DFT results

[r²SCAN] low-density a-InGaZnO4 (ρ = 5.24 g/cm³), Zn atom (bonded to 4 O; 3.29 Å from the defect) at interstitial H (charge -1; as H on metal; nearest metals Ga at 1.6 Å, Zn at 3.1 Å, Zn at 3.2 Å, Ga at 3.2 Å and Zn at 3.3 Å) (remark: not checked against measurements; a learned potential made the glass; usually not the lowest form at this charge; without the cell's charged background, about 0.2 eV higher per unit of positive charge; with the core hole its sign may differ): initial-state contribution to the Zn 1s binding energy shift from the average over Zn atoms in the defect-free film = -0.43 eV, initial-state Zn 1s core-level binding energy shift relative to the same atom in the defect-free structure = -0.13 eV